CuPt-type As₂GaIn, -1.5% equibiaxial strain in (0001)
functional: PBE
strain energy: 4.550 meV atom⁻¹
half-trace of the in-plane stress tensor (compression negative): -1.825 GPa

NV [P6₃/mmc, no. 194], +1% equibiaxial strain in (0001)
functional: PET-OMat-S (machine-learned potential)
strain energy: 3.689 meV atom⁻¹
half-trace of the in-plane stress tensor (compression negative): 6.678 GPa

Ga5As3Sb2 [R3m], -0.5% biaxial strain in the (0001) plane
functional: SevenNet-0 (machine-learned potential)
strain energy: 0.328 meV atom⁻¹
half-trace of the in-plane stress tensor (compression negative): -0.412 GPa

CdHgSeTe [Pmm2, no. 25], [001]–[010] shear strain: +3.6%
functional: Stillinger-Weber (force field)
strain energy: 3.002 meV atom⁻¹
shear stress σ_s: 0.816 GPa

Mg₃O₄Zn [R-3m, no. 166], -1% axial strain in the [11-20] direction
functional: PBE+D3(BJ)
strain energy: 0.917 meV atom⁻¹
uniaxial stress σ (positive in tension): -2.916 GPa

fcc Ni, biaxially strained by +1.5% in the (001) plane, cell otherwise fixed
functional: SevenNet-0 (machine-learned potential)
strain energy: 7.047 meV atom⁻¹
half-trace of the in-plane stress tensor (compression negative): 6.733 GPa

CdCoO2 [R-3m], +3.6% biaxial strain in the (0001) plane, other dimensions held
functional: PET-OMat-S (machine-learned potential)
strain energy: 27.31 meV atom⁻¹
half-trace of the in-plane stress tensor (compression negative): 9.743 GPa

GaNbS₄ [P2/m, no. 10], -0.5% equibiaxial strain in (100)
functional: PBE+D3(BJ)
strain energy: 0.623 meV atom⁻¹
half-trace of the in-plane stress tensor (compression negative): -0.832 GPa

O₂Si [P6₄22, no. 181], -2.4% equibiaxial strain in (0001)
functional: PBEsol
strain energy: 7.275 meV atom⁻¹
half-trace of the in-plane stress tensor (compression negative): -3.412 GPa

FeMnNiPt [Pmmm, no. 47], -1.6% equibiaxial strain in (001)
functional: MACE-MPA-0 (machine-learned potential)
strain energy: 3.742 meV atom⁻¹
half-trace of the in-plane stress tensor (compression negative): -2.974 GPa

Li2Ag2Sn2Sb3As [Fmm2], -0.8% biaxial strain in the (100) plane
functional: PET-OMat-S (machine-learned potential)
strain energy: 0.679 meV atom⁻¹
half-trace of the in-plane stress tensor (compression negative): -0.492 GPa

HfZrS4, sheet, +1.5% biaxial strain in its plane
functional: PBE
strain energy: 5.096 meV atom⁻¹
average in-plane stress (tensile positive): 1.348 N/m

LaRu3As2 [P6/mmm], +1.6% biaxial strain in the (0001) plane
functional: MACE-MPA-0 (machine-learned potential)
strain energy: 7.151 meV atom⁻¹
half-trace of the in-plane stress tensor (compression negative): 3.933 GPa

AgAlCu₂ [Imm2, no. 44], under uniaxial strain of -2.4% in the [001] direction, other dimensions fixed
functional: EAM (force field)
strain energy: 3.437 meV atom⁻¹
uniaxial stress σ (positive in tension): -3.122 GPa

SnSi2O6 [C2], +2% uniaxial strain along [100]
functional: PET-OMAD-S (machine-learned potential)
strain energy: 0.682 meV atom⁻¹
uniaxial stress σ (positive in tension): 0.779 GPa

layered perovskite O₄RuSr₂, biaxially strained by +1.6% in the (001) plane, cell otherwise fixed
functional: MACE-MPA-0 (machine-learned potential)
strain energy: 5.442 meV atom⁻¹
half-trace of the in-plane stress tensor (compression negative): 3.663 GPa

As₄Ga₅P [R3m, no. 160], biaxially strained by +1% in the (0001) plane, cell otherwise fixed
functional: SevenNet-l3i5 (machine-learned potential)
strain energy: 2.147 meV atom⁻¹
half-trace of the in-plane stress tensor (compression negative): 1.459 GPa

CuO₂Rb₃ [R-3c, no. 167], [0001]–[11-20] shear strain: +0.75%
functional: PBE
strain energy: 0.043 meV atom⁻¹

NiSi₂ [Fm-3m, no. 225], +3.6% axial strain in the [001] direction
functional: GFN1-xTB (tight binding)
strain energy: -1.516 meV atom⁻¹
uniaxial stress σ (positive in tension): -0.504 GPa

cubic O₃W, biaxially strained by +1% in the (001) plane, cell otherwise fixed
functional: PBE
strain energy: 5.516 meV atom⁻¹
half-trace of the in-plane stress tensor (compression negative): 6.232 GPa

Si2GeSn [P3m1], -1.5% uniaxial strain along [11-20]
functional: PET-OMat-S (machine-learned potential)
strain energy: 1.806 meV atom⁻¹
uniaxial stress σ (positive in tension): -1.528 GPa

Al₄GaSb₅ [Imm2, no. 44], -0.75% equibiaxial strain in (100)
functional: PET-MAD-S 1.6 (machine-learned potential)
strain energy: 1.060 meV atom⁻¹
half-trace of the in-plane stress tensor (compression negative): -0.775 GPa

CuZr [Pm-3m], -0.5% uniaxial strain along [110]
functional: SevenNet-0 (machine-learned potential)
strain energy: 0.051 meV atom⁻¹
uniaxial stress σ (positive in tension): -0.186 GPa

Al₂NP [R3m, no. 160], [0001]–[1-100] shear strain: +3.38%
functional: PBE+D3(BJ)
strain energy: 2.613 meV atom⁻¹
shear stress σ_s: 1.634 GPa